the Pt(111)/wz-AlN(0001)/Pt(111) heterostructure under short-circuit conditions (10 cation planes thick, fcc Pt strained to fit the film, abrupt single-domain model) was studied in r²SCAN+rVV10 (remark: not checked against measurements), where its average out-of-plane polar off-centering of cations relative to anions in the bulk equals 0.59 Å.
a w-AlN(0001) capacitor with NiO₂-terminated LaNiO₃(001) electrodes under short-circuit boundary conditions (8 cation planes thick, cubic perovskite LaNiO3 strained to fit the film, single domain) was studied in r²SCAN+rVV10 (remark: not checked against measurements), where its average out-of-plane polar off-centering of cations relative to anions in the bulk equals 0.59 Å.